r2SCAN+rVV10 predicts that a c-BN(110)/Ag(110) stack (remark: this method missed its lab check) has a bulk static dielectric constant of the film material along the film normal of 6.94 and an ion-clamped dielectric constant of the film's bulk crystal perpendicular to the film plane of 4.47.
r2SCAN+rVV10 predicts that a La$_{2}$SiO$_{5}$(100)/Ta(100) stack (remark: this method missed its lab check) has a bulk static dielectric constant of the film material along the film normal of 13.4 and an ion-clamped dielectric constant of the film's bulk crystal perpendicular to the film plane of 3.68.
r2SCAN+rVV10 predicts that a LaScO$_{3}$(100)/Pd(110) stack (remark: this method missed its lab check) has a bulk static dielectric constant of the film material along the film normal of 28.2 and an ion-clamped dielectric constant of the film's bulk crystal perpendicular to the film plane of 4.65.
r2SCAN+rVV10 predicts that a LaScO$_{3}$(100)/monolayer WSe$_{2}$ stack (remark: this method missed its lab check) has a bulk static dielectric constant of the film material along the film normal of 28.2 and an ion-clamped dielectric constant of the film's bulk crystal perpendicular to the film plane of 4.65.
r2SCAN+rVV10 gives Pnma CaZrO3(100) on Fm-3m Rh(100) (remark: this method missed its lab check) a bulk static dielectric constant of the film material along the film normal of 28.4 and an ion-clamped dielectric constant of the film's bulk crystal perpendicular to the film plane of 4.32.
r2SCAN+rVV10 predicts that a ferroelectric orthorhombic HfO$_{2}$(100)/NiSi(001) stack (remark: this method missed its lab check) has a bulk static dielectric constant of the film material along the film normal of 18.5 and an ion-clamped dielectric constant of the film's bulk crystal perpendicular to the film plane of 4.67.
r2SCAN+rVV10 predicts that a Zr$_{3}$GeO$_{8}$(101)/Au(111) stack (remark: this method missed its lab check) has a bulk static dielectric constant of the film material along the film normal of 24.4 and an ion-clamped dielectric constant of the film's bulk crystal perpendicular to the film plane of 4.86.
r2SCAN+rVV10 gives a monoclinic HfZrO$_{4}$(10$\bar{2}$)/CoSi$_{2}$(110) stack (remark: this method missed its lab check) a bulk static dielectric constant of the film material along the film normal of 20.7 and an ion-clamped dielectric constant of the film's bulk crystal perpendicular to the film plane of 4.86.
r2SCAN+rVV10 predicts that an Y$_{2}$SiO$_{5}$(11$\bar{1}$)/Mo(110) stack (remark: this method missed its lab check) has a bulk static dielectric constant of the film material along the film normal of 11.3 and an ion-clamped dielectric constant of the film's bulk crystal perpendicular to the film plane of 3.33.
r2SCAN+rVV10 gives a LaOCl(001)/MoN(10$\bar{1}$0) stack (remark: this method missed its lab check) a bulk static dielectric constant of the film material along the film normal of 10.5 and an ion-clamped dielectric constant of the film's bulk crystal perpendicular to the film plane of 3.95.
r2SCAN+rVV10 gives a trigonal Si$_{3}$N$_{4}$(10$\bar{1}$0)/Ir(100) stack, which rearranged (remark: this method missed its lab check) a bulk static dielectric constant of the film material along the film normal of 7.84 and an ion-clamped dielectric constant of the film's bulk crystal perpendicular to the film plane of 4.07.
r2SCAN+rVV10 gives a LaLuO$_{3}$(001)/Ni(110) stack (remark: this method missed its lab check) a bulk static dielectric constant of the film material along the film normal of 27.9 and an ion-clamped dielectric constant of the film's bulk crystal perpendicular to the film plane of 4.51.
r2SCAN+rVV10 gives a MgAl$_{2}$O$_{4}$(100)/SrRuO$_{3}$(010) stack (remark: this method missed its lab check) a bulk static dielectric constant of the film material along the film normal of 7.88 and an ion-clamped dielectric constant of the film's bulk crystal perpendicular to the film plane of 2.94.
r2SCAN+rVV10 gives a SiO$_{2}$(100) (P4$_{1}$2$_{1}$2)/Fe(110) stack (remark: this method missed its lab check) a bulk static dielectric constant of the film material along the film normal of 4.10 and an ion-clamped dielectric constant of the film's bulk crystal perpendicular to the film plane of 2.25.
r2SCAN+rVV10 gives a PbZrO$_{3}$(001) (distorted by relaxation)/Al(100) stack (remark: this method missed its lab check) a bulk static dielectric constant of the film material along the film normal of 89.1 and an ion-clamped dielectric constant of the film's bulk crystal perpendicular to the film plane of 5.72.
r2SCAN+rVV10 predicts that a MgAl$_{2}$O$_{4}$(100)/Au(100) stack (remark: this method missed its lab check) has a bulk static dielectric constant of the film material along the film normal of 7.88 and an ion-clamped dielectric constant of the film's bulk crystal perpendicular to the film plane of 2.94.
r2SCAN+rVV10 gives a cubic LaAlO$_{3}$(110) (distorted by relaxation)/bcc W(110) stack (remark: this method missed its lab check) a bulk static dielectric constant of the film material along the film normal of 29.5 and an ion-clamped dielectric constant of the film's bulk crystal perpendicular to the film plane of 4.48.
r2SCAN+rVV10 predicts that Fm-3m CaF2(110) on monolayer MoS2 (remark: this method missed its lab check) has a bulk static dielectric constant of the film material along the film normal of 7.05 and an ion-clamped dielectric constant of the film's bulk crystal perpendicular to the film plane of 2.20.
r2SCAN+rVV10 predicts that a Mg(OH)$_{2}$(0001)/Al(111) stack (remark: this method missed its lab check) has a bulk static dielectric constant of the film material along the film normal of 4.10 and an ion-clamped dielectric constant of the film's bulk crystal perpendicular to the film plane of 2.56.
r2SCAN+rVV10 gives an AlN(10$\bar{1}$0)/δ-NbN(100) stack (remark: this method missed its lab check) a bulk static dielectric constant of the film material along the film normal of 7.74 and an ion-clamped dielectric constant of the film's bulk crystal perpendicular to the film plane of 4.19.
r2SCAN+rVV10 predicts that a SrHfO$_{3}$(010)/Cu(100) stack (remark: this method missed its lab check) has a bulk static dielectric constant of the film material along the film normal of 29.0 and an ion-clamped dielectric constant of the film's bulk crystal perpendicular to the film plane of 4.09.
r2SCAN+rVV10 gives a ferroelectric orthorhombic HfO$_{2}$(100)/bcc W(100) stack (remark: this method missed its lab check) a bulk static dielectric constant of the film material along the film normal of 18.5 and an ion-clamped dielectric constant of the film's bulk crystal perpendicular to the film plane of 4.67.
r2SCAN+rVV10 gives a BaF$_{2}$(111)/TaC(100) stack (remark: this method missed its lab check) a bulk static dielectric constant of the film material along the film normal of 7.33 and an ion-clamped dielectric constant of the film's bulk crystal perpendicular to the film plane of 2.30.
r2SCAN+rVV10 predicts that a HfO$_{2}$(011) (Pbca)/Ag(111) stack (remark: this method missed its lab check) has a bulk static dielectric constant of the film material along the film normal of 19.6 and an ion-clamped dielectric constant of the film's bulk crystal perpendicular to the film plane of 4.79.
r2SCAN+rVV10 gives a SrHfO$_{3}$(001)/Ta(110) stack (remark: this method missed its lab check) a bulk static dielectric constant of the film material along the film normal of 25.9 and an ion-clamped dielectric constant of the film's bulk crystal perpendicular to the film plane of 4.13.
r2SCAN+rVV10 predicts that I-42m Zr3GeO8(001) on Fm-3m Ni(100) (remark: this method missed its lab check) has a bulk static dielectric constant of the film material along the film normal of 15.7 and an ion-clamped dielectric constant of the film's bulk crystal perpendicular to the film plane of 4.56.
r2SCAN+rVV10 gives a LaOF(001)/WN(10$\bar{1}$0) stack (remark: this method missed its lab check) a bulk static dielectric constant of the film material along the film normal of 10.7 and an ion-clamped dielectric constant of the film's bulk crystal perpendicular to the film plane of 3.15.